DFT-r2SCAN gives La$_3$TeS$_2$ (space group P$\bar{3}$m1) an electron-phonon resistivity at 300 K of 44.8 μΩ cm.
DFT-PBEsol predicts that CaIrGaSi (space group R3m) (in the unit cell of CaIrGaAl) has an electron-phonon resistivity at 300 K of 26.0 μΩ cm.
DFT-PBEsol gives ordered PdIn$_{0.5}$Al$_{0.5}$ (space group P4/mmm) an electron-phonon resistivity at 300 K of 9.0 μΩ cm.
DFT-r2SCAN predicts that PdIn (space group P6/mmm) has an electron-phonon resistivity at 300 K of 11.0 μΩ cm.
DFT-PBEsol predicts that CaNiSiGe$_2$ (space group I4mm) has an electron-phonon resistivity at 300 K of 16.9 μΩ cm.
DFT-PBEsol gives PdNiCuIn (space group I$\bar{4}$m2) an electron-phonon resistivity at 300 K of 4.0 μΩ cm.
DFT-PBEsol predicts that La$_2$SbTe (space group R$\bar{3}$m) has an electron-phonon resistivity at 300 K of 20.6 μΩ cm.
DFT-PBEsol predicts that RuPt (space group Pmmn) has an electron-phonon resistivity at 300 K of 9.6 μΩ cm.